cyclo[C(CH2CH3)CHCH(O)CHCHCH]_ad + O_ad → cyclo[C(CHCH3)CHCH(O)CHCHCH]_ad + OH_ad on the (111) surface of Mo by optB88-vdW//rev-vdW-DF2 (remark: the same calculation in rev-vdW-DF2 missed its lab check) => Ea relative to separately adsorbed reactants 0.68 eV
*CH2CH + *O → *CH2C + *OH on Ru(10-15) by r²SCAN+rVV10//rev-vdW-DF2 (remark: the same calculation in rev-vdW-DF2 missed its lab check) => Ea relative to separately adsorbed reactants 1.51 eV